Bi3S2SbSeTe3 (Cm); HSE06+D3(BJ) (remark: doubtful: it includes the strain energy of another functional's geometry); energy of mixing from Bi3SbS2Te4 and Bi3SbS2Se4 in the Cm structure 7.744 meV/atom
Bi3S2SbSe2Te2 (Cm); optB88-vdW (remark: doubtful: it includes the strain energy of another functional's geometry); energy of mixing from Bi3SbS2Te4 and Bi3SbS2Se4 in the Cm structure -11.61 meV/atom